{"formula": "Y2GeAt2", "sg": "R-3m", "xc": "hybrid DFT (HSE06)", "calculated min. direct gap [eV]": 1.05, "bandgap calculated with spin–orbit coupling (SOC) [eV]": 0.15, "calculated smallest direct gap including spin–orbit coupling (SOC) [eV]": 1.00}
{"formula": "Nd2O2Te", "sg": "I4/mmm", "xc": "GW (G0W0 from r²SCAN)", "remark": "4f levels left out", "calculated min. direct gap [eV]": 3.66, "QP weight at the VBM": 0.80, "renormalisation factor Z at the conduction-band minimum": 0.80, "bandgap calculated with spin–orbit coupling (SOC) [eV]": 2.87, "calculated smallest direct gap including spin–orbit coupling (SOC) [eV]": 3.39}
{"formula": "C15H13FN2S", "sg": "P-1", "xc": "hybrid DFT (HSE06)", "calculated min. direct gap [eV]": 3.60, "bandgap calculated with spin–orbit coupling (SOC) [eV]": 3.60}
{"formula": "VBr2", "sg": "P-3m1", "xc": "hybrid DFT (HSE06)", "calculated min. direct gap [eV]": 4.10}
{"formula": "PdAsO4", "sg": "Pnc2", "xc": "hybrid DFT (HSE06)", "calculated min. direct gap [eV]": 1.43}
{"formula": "Ca3SiN3F", "sg": "C2/c", "xc": "hybrid DFT (HSE06)", "calculated min. direct gap [eV]": 3.69, "bandgap calculated with spin–orbit coupling (SOC) [eV]": 3.64}
{"formula": "CrXeF6", "sg": "P2_1/c", "xc": "hybrid DFT (HSE06)", "calculated min. direct gap [eV]": 3.46, "bandgap calculated with spin–orbit coupling (SOC) [eV]": 3.44}
{"formula": "NaIF6", "sg": "R-3", "xc": "DFT (r2SCAN)", "calculated min. direct gap [eV]": 4.60, "bandgap calculated with spin–orbit coupling (SOC) [eV]": 4.12}
{"formula": "CuSrSbS3", "sg": "Pbam", "xc": "hybrid DFT (HSE06)", "calculated min. direct gap [eV]": 2.01, "bandgap calculated with spin–orbit coupling (SOC) [eV]": 1.99, "calculated smallest direct gap including spin–orbit coupling (SOC) [eV]": 1.99}
{"formula": "MgP2", "sg": "Pna21", "xc": "GW (G0W0 from r²SCAN)", "calculated min. direct gap [eV]": 2.56, "QP weight at the VBM": 0.75, "renormalisation factor Z at the conduction-band minimum": 0.78}
{"formula": "Ce2NpHfN6", "sg": "P21/c", "xc": "hybrid DFT (HSE06)", "calculated min. direct gap [eV]": 2.07}
{"formula": "Li2TaNbO4", "sg": "P-6m2", "xc": "hybrid DFT (HSE06)", "calculated min. direct gap [eV]": 2.23, "bandgap calculated with spin–orbit coupling (SOC) [eV]": 2.17, "calculated smallest direct gap including spin–orbit coupling (SOC) [eV]": 2.17}
{"formula": "CoNiCa2Si4O12", "sg": "C2", "xc": "hybrid DFT (HSE06)", "calculated min. direct gap [eV]": 4.89}
{"formula": "PtRb2Br2Cl4", "sg": "I4/mmm", "xc": "hybrid DFT (HSE06)", "calculated min. direct gap [eV]": 2.66, "bandgap calculated with spin–orbit coupling (SOC) [eV]": 2.43, "calculated smallest direct gap including spin–orbit coupling (SOC) [eV]": 2.48}
{"formula": "PdSiF6", "sg": "R-3", "xc": "hybrid DFT (HSE06)", "calculated min. direct gap [eV]": 4.50}
{"formula": "Sn3HgCs2S8", "sg": "P2_12_12_1", "expt.": "band gap 2.72 eV (orthorhombic)", "xc": "hybrid DFT (HSE06)", "calculated min. direct gap [eV]": 2.60, "bandgap calculated with spin–orbit coupling (SOC) [eV]": 2.59, "calculated smallest direct gap including spin–orbit coupling (SOC) [eV]": 2.59}